Calculated properties

Calculations on In₂Ga₂S₃Te [Pm] with HSE06 yield a calculated minimum direct band gap of 1.874 eV.
Calculations on V₁₅Fe [Cmmm] (at 16 gigapascals) with MS0 yield a calculated band gap Eg of 0.0 eV.
Calculations on Sn4GeTe5 [I4] (+1% biaxial strain in the (001) plane) with PBEsol yield a strain energy of 2.296 meV per atom and a direction-averaged in-plane stress σip (positive for tension) of 1.330 GPa.
Calculations on Be₃Hg₂S₃Te₂ [I4̄m2] with PET-MAD-S 1.6 (machine-learned potential) (remark: without LO-TO splitting) yield a top zone-centre optical mode of 530 cm⁻¹.